Calculated properties

Task: estimate the ensemble Monte Carlo (on r2SCAN's valleys corrected by HSE06) result for delafossite CuInO2 (space group R-3m) (bands: hse06, direction: fastest, kelvin: 300, field: 100, length: 50) (remark: still rising where the simulation ends).
Answer: maximum drift velocity of electrons 1.72 10⁷ cm/s